tetragonal Ga2CuLiTe4 (I-42m) by PET-OMat-S (machine-learned potential) => energy of formation -0.45 eV per atom
Sc3VN4 (P2/c) by MACE-MPA-0 (machine-learned potential) => energy of formation -1.72 eV per atom